At the r2SCAN+rVV10 shifted to the HSE06 gap level, C20H14CdN16S2 [P-1] shows a refractive index at 589 nm (at 31° from a) of 1.66, a refractive index at 589 nm (at 32° from c) of 1.97 and a refractive index at 589 nm (nearly perpendicular to the ac plane) of 2.05.
At the r2SCAN meta-GGA level, Ir3 Sc2 Zr2 [R-3m] shows a plasma frequency of 4.13 eV, a rms Fermi velocity of 5.91 ×10⁵ m/s, a resistivity times mean free path of 17.7 ×10⁻¹⁶ Ω m², a lowest plasma frequency of 3.15 eV, a highest plasma frequency of 4.55 eV and a resistivity times mean free path along best axis of 14.7 ×10⁻¹⁶ Ω m².